crystal; case; method; remark; s-like net spin within the atom's PAW radius [electrons]; p-electron spin moment of the atom within its PAW sphere [electrons]
InGaZnO4 in a low-density amorphous state at 5.53 g/cm³; "O atom (neighbours Ga at 1.88 Å (which has 3 O), Ga at 1.89 Å (4 O), In at 2.20 Å (5 O); 2.45 Å from the defect) at an O vacancy (charge +1; the missing O was bonded to 2 In and 2 Ga; nearest metals Ga at 1.9 Å, In at 2.1 Å, Ga at 2.5 Å, In at 2.6 Å and Ga at 3.4 Å)"; LAK on r2SCAN geometries; "a learned potential made the glass; this form is never the stable one in HSE06"; 0.005; 0.051